First-principles data

[r²SCAN+rVV10] cubic FeRh(100)/tetragonal YSi2(001) interface: ideal work of separation (W_sep) = 4.20 J/m², closest atomic contact across the interface = 2.25 Å, Φ(film) − Φ(substrate) = -0.36 eV
[r²SCAN+rVV10] monoclinic Ni3Sn4(100)/tetragonal Fe2B(101) interface: ideal work of separation (W_sep) = 3.43 J/m², closest atomic contact across the interface = 1.94 Å, Φ(film) − Φ(substrate) = 0.04 eV
[r²SCAN+rVV10] cubic HoTl(100)/cubic TiN(100) interface: ideal work of separation (W_sep) = 2.14 J/m², closest atomic contact across the interface = 2.33 Å, Φ(film) − Φ(substrate) = 0.65 eV
[r²SCAN+rVV10] Pt(001)–TiO2-terminated BaTiO3(001) interface (remark: this method failed a lab check: a work of adhesion's change between two substrates): separation work = 1.57 J/m², interfacial work of adhesion (bounded above by 2γ of the metal) = 1.57 J/m², contact angle θ = 112 deg
[r²SCAN+rVV10] tetragonal SnO2(110)/hexagonal Sr3GaN3(10-11) interface: ideal work of separation (W_sep) = 1.70 J/m², closest atomic contact across the interface = 2.04 Å, interface dipole = 3.75 eV
[r²SCAN+rVV10] tetragonal AgInS2(103)/tetragonal CuGaTe2(103) interface: ideal work of adhesion = 1.46 J/m², minimum atom–atom separation across the interface = 2.28 Å, interface dipole = 0.77 eV
[r²SCAN+rVV10] cubic CaO(100)/olivine-type Ca2GeO4(100) interface: ideal work of separation (W_sep) = 0.96 J/m², closest atomic contact across the interface = 2.20 Å, interface dipole = 0.78 eV
[r²SCAN+rVV10] Al3Sc(111)–LiF(001) interface (remark: this method failed a lab check: a work of adhesion's change between two substrates): separation work = 0.34 J/m², interfacial work of adhesion (bounded above by 2γ of the metal) = 0.34 J/m², contact angle θ = 141 deg
[r²SCAN+rVV10] rhombohedral PrAlO3(11-20)/rhombohedral GeTe(11-20) interface: ideal work of separation (W_sep) = 0.61 J/m², closest atomic contact across the interface = 2.01 Å, interface dipole = -0.52 eV
[r²SCAN+rVV10] orthorhombic Ag2SeO4(001)/rhombohedral InSe(0001) interface: ideal work of separation (W_sep) = 0.34 J/m², closest atomic contact across the interface = 2.93 Å, interface dipole = 0.73 eV
[r²SCAN+rVV10] rock-salt NdS(100)/orthorhombic SrCaSn(001) interface (remark: this method failed a lab check: work of separation): ideal work of separation (W_sep) = 0.81 J/m²
[r²SCAN+rVV10] cubic SrN2O6(111)/rhombohedral InSe(0001) interface: ideal work of separation (W_sep) = 0.17 J/m², closest atomic contact across the interface = 3.21 Å, interface dipole = 0.02 eV
[r²SCAN+rVV10] Cmcm Fe3Al2Si4(001) on C2/m BiSe2(10-1) (remark: this method failed a lab check: work of separation): ideal work of separation (W_sep) = 2.23 J/m²
[r²SCAN+rVV10] tetragonal CdGeAs2(100)/monoclinic Al2O3(100) interface: ideal work of separation (W_sep) = 0.35 J/m², closest atomic contact across the interface = 2.18 Å, interface dipole = 0.56 eV
[r²SCAN+rVV10] Ag(111)–PdSi(011) interface: separation work = 2.19 J/m², interfacial work of adhesion (bounded above by 2γ of the metal) = 2.19 J/m², contact angle θ = 40 deg, metal–substrate distance = 1.89 Å
[r²SCAN+rVV10] Fm-3m ScS(100) on Fd-3m HfMo2(100): ideal work of separation (W_sep) = 2.86 J/m², closest atomic contact across the interface = 2.44 Å, Φ(film) − Φ(substrate) = -1.00 eV
[r²SCAN+rVV10] Ccce AuSn4(001) on P42/mnm TaO2(110): ideal work of separation (W_sep) = 1.02 J/m², closest atomic contact across the interface = 2.22 Å, Φ(film) − Φ(substrate) = 0.63 eV
[r²SCAN+rVV10] monoclinic Ga4GeO8(20-1)/trigonal CaCd2Sb2(0001) interface: ideal work of separation (W_sep) = 0.47 J/m², closest atomic contact across the interface = 2.31 Å, interface dipole = 1.16 eV
[r²SCAN+rVV10] rhombohedral LaSb5O12(10-14)/cubic InP(110) interface: ideal work of separation (W_sep) = 0.98 J/m², closest atomic contact across the interface = 1.63 Å, interface dipole = -0.22 eV
[r²SCAN+rVV10] orthorhombic CuSbS2(001)/orthorhombic SiS2(010) interface: ideal work of separation (W_sep) = 0.23 J/m², closest atomic contact across the interface = 2.48 Å, interface dipole = 0.39 eV
[r²SCAN+rVV10] Fm-3m CaO(100) on C2/c Y2MoO6(110): ideal work of separation (W_sep) = 0.25 J/m², closest atomic contact across the interface = 2.63 Å, interface dipole = -0.75 eV
[r²SCAN+rVV10] tetragonal VNi3(001)/TiO2(112) (I41/amd) interface (remark: this method failed a lab check: work of separation): ideal work of separation (W_sep) = 1.88 J/m²
[r²SCAN+rVV10] cubic Mo3Ga(100)/CsCl-type TmTl(110) interface: ideal work of separation (W_sep) = 2.78 J/m², closest atomic contact across the interface = 2.74 Å, Φ(film) − Φ(substrate) = 0.93 eV
[r²SCAN+rVV10] P63mc CdSe(10-10) on Pnnm FeP2(010): ideal work of separation (W_sep) = 0.60 J/m², closest atomic contact across the interface = 2.33 Å, interface dipole = -0.57 eV
[r²SCAN+rVV10] Ni(001)–zinc blende-type SiC(110) interface (remark: this method failed its lab check): separation work = 3.91 J/m², interfacial work of adhesion (bounded above by 2γ of the metal) = 3.91 J/m², contact angle θ = 70 deg; vs experimental value: Ni on SiC: work of adhesion = 2.033 J/m² (ceramic, 1773 K, liquid metal with 33.3 at% Si, reaction-bonded SiC, sessile drop contact angle)
[r²SCAN+rVV10] orthorhombic SrCaGe(001)/cubic SiC2N4(111) interface: ideal work of separation (W_sep) = 1.45 J/m², closest atomic contact across the interface = 2.29 Å, interface dipole = -0.61 eV
[r²SCAN+rVV10] hexagonal Ta3AlC2(0001)/cubic Na2Se(111) interface (remark: this method failed a lab check: work of separation): ideal work of separation (W_sep) = 0.92 J/m²
[r²SCAN+rVV10] pyrite CoS2(100)/orthorhombic Sb2Se3(100) interface (remark: this method failed a lab check: work of separation): ideal work of separation (W_sep) = 0.33 J/m²
[r²SCAN+rVV10] orthorhombic MgSiN2(120)/hexagonal BaAgSb(10-12) interface: ideal work of separation (W_sep) = 1.44 J/m², closest atomic contact across the interface = 2.45 Å, interface dipole = 0.41 eV
[r²SCAN+rVV10] rhombohedral La4Ti3O12(0001)/hexagonal MoS2(0001) interface: ideal work of separation (W_sep) = 0.50 J/m², closest atomic contact across the interface = 3.18 Å, interface dipole = -0.35 eV
[r²SCAN+rVV10] Fm-3m YP(100) on P21/c SrNb2O6(011) (remark: this method failed a lab check: work of separation): ideal work of separation (W_sep) = 0.72 J/m²
[r²SCAN+rVV10] monoclinic TaSb2(10-1)/cubic V3Si(100) interface: ideal work of separation (W_sep) = 2.29 J/m², closest atomic contact across the interface = 2.59 Å, Φ(film) − Φ(substrate) = 1.10 eV